Simulation summary

| formula | theory | remark | reaction threshold energy from thermochemistry at 0 K [eV] |
|---|---|---|---|
| the gas-phase dissociative ionization e⁻ + HfHCl → HfCl⁺ + H + 2 e⁻ | PBE0-D3(BJ)//ωB97X-D3(BJ) | not checked against measurements | 9.78 |
| the gas-phase dissociative ionization e⁻ + BH2(NMe3) → BH(NMe3)⁺ + H + 2 e⁻ | PBE0-D3(BJ)//ωB97X-D3(BJ) | not checked against measurements | 9.72 |
| gas-phase dissociative ionization e⁻ + BEtCl → BCl⁺ + C2H5 + 2 e⁻ | B2GP-PLYP-D3(BJ)//ωB97X-D3(BJ) | not checked against measurements | 12.42 |
| gas-phase dissociative ionization e⁻ + GaMe(iBu) → Ga(iBu) + CH3⁺ + 2 e⁻ | ωB97M-V//ωB97X-D3(BJ) | not checked against measurements | 11.19 |